With r2SCAN meta-GGA, we obtain for Au [Fm-3m] (at 2 GPa) an electron-phonon coupling constant λ of 0.192 and an electrons' mean free path at 300 K of 33.24 nm. Experimentally, Au (Fm-3m) at ambient pressure has an electron–phonon coupling constant of 0.13 (femtosecond pump-probe reflectivity).